DFT results

Within HISS, Hf on In's site near the interface of amorphous HfO2 on amorphous In2O3 (3.0 Å into the amorphous In2O3 from interface 1, at a site bonded to 6 O) (remark: one site in one model; includes a wider rearrangement of the stack; involves a charge at which the stack's own anions bond to each other; not converged with the cell's size) is found to have an E(+3/+1) − E_V, with E_V of amorphous In₂O₃ of 1.56 eV.